Computed values

| formula | space group | method | result |
|---|---|---|---|
| Ba$_{2}$TiOF$_{6}$ | #9 | r2SCAN+U+rVV10 | energy separation between the VBM and the opposite-spin valence band edge 0.00 eV; separation ΔE between the top valence band and the next lower band at the hole band edge 0.06 eV |
| Cu$_{3}$TaTe$_{2}$Se$_{2}$ | #35 | a calculation of effective masses (r2SCAN on HSE06's structure, without spin-orbit coupling) | energy separation between the VBM and the opposite-spin valence band edge 0.00 eV |